DFT-PBE run on ordered W0.5Mo0.5Si2 in Cmmm (remark: doubtful) finished: mean density of states in a window of roughly ±0.2 eV centred on EF = 0.083 states/eV per atom
PBE+D3(BJ) run on Ga3AlAs4 in Cm, (010) surface, 4.1 Å film finished: electron affinity = 3.73 eV